At the r²SCAN+D3(BJ)-ATM level, the (100) face of LaPdGe₂Si [I4mm] (8.9 Å thick) shows a DOS near EF (about ±0.2 eV) of 0.317 states/eV per atom.

At the SCAN level, Cr12GaSn2 [I4/m] (remark: doubtful: it includes the strain energy of another functional's geometry) shows a ΔH_mix relative to Cr₄Sn (I4/m) and Cr₄Ga (I4/m) of 0.602 meV per atom.

At the vdW-DF-C09 level, a neutral vacancy on the Al sublattice in Sr₃AlO₄H [I4/mcm] (36 atoms per supercell) shows a total magnetic moment per cell of 3 μ_B and a highest spin magnetic moment among all atomic sites of 0.638 μ_B.

At the r²SCAN+D3(BJ)-ATM+SOC level, an ultrathin sheet of IrPS₃Se [C2/m] (layer count 1) shows a VBM depth below vacuum of 5.83 eV.

According to r2SCAN, a (100) thin film of CaMn₂NP (film thickness ~7 Å, plane indexed on the ordered lattice, Fe replacing the outermost Mn atoms) has a highest spin magnetic moment among all atomic sites of 1.969 μ_B.

At the PBEsol level, Ge at the Si position in Cu₂CdSiS₄ [Pmn2₁] (1-in-4 replacement) shows a substitutional energy of 0.91 eV.

At the r2SCAN level, intermetallic Mg₂HfZr₃In₂ [Fmmm] shows a ΔEf of -0.21 eV atom⁻¹.

At the HSE06 level, intermetallic Ir₄Ni₄Pd [I4/mmm] shows a net spin moment of 0.70 μ_B/atom.

According to rev-vdW-DF2, the (001) face of calcium palladium phosphide CaPd₄P₂ [P4₂/mnm] (9.2 Å thick) has a work function φ of 4.41 eV.

At the rMS-RPBEl level, the lanthanum palladium arsenide La₂PdAs [Cmcm] (remark: doubtful: it includes the strain energy of another functional's geometry) shows a ΔEf of -1.17 eV atom⁻¹.

At the LDA level, calcium carbonate-IIIb (remark: doubtful: it includes the strain energy of another functional's geometry) shows a ΔEf of -2.51 eV atom⁻¹. When CaCO3 (R-3c) is measured, the formation enthalpy is -1207.6 kJ/mol (298 K).

At the PBEsol level, the (100) face of beryllium zinc sulfide BeZnS₂ [Pna2₁] (12.4 Å thick) shows a VBM depth below vacuum of 6.19 eV.